First-principles data

Zn5Se3Te2 (Imm2) / DFT (r2SCAN) / electron band mass: 0.12 m_0
CuCOBr (#31) / rVV10 / lowest optical-branch frequency at the BZ center (negative for an imaginary mode): 53.57 cm⁻¹
ScZn3InO6 (R3m) / hybrid DFT (HSE06) / calculated electronic band gap: 2.60 eV
kotulskite (PdTe) (P63/mmc) / hybrid DFT (HSE06) / density of states N(E) averaged over approximately EF ± 0.2 eV: 0.430 states/eV per atom / mean Fermi velocity ⟨vF⟩: 6.941 10⁵ m/s
K3Au2I (#123) / DFT (r2SCAN) / lowest optical-branch frequency at the BZ center (negative for an imaginary mode): 28.72 cm⁻¹
Al3P2Bi (#115), on the lattice of Al3P2Sb / vdW-DF-cx (remark: doubtful: the gap is so narrow that the bands may be crossed or inverted) / calculated minimum direct band gap: 0.176 eV
MgHfIrGa (#216) / hybrid DFT (HSE06) / electron band mass: 1.24 m_0
Y2Co2Te (P-6m2) / MACE-MPA-0 (machine-learned potential) / mean atomic volume: 22.4 Å^3/atom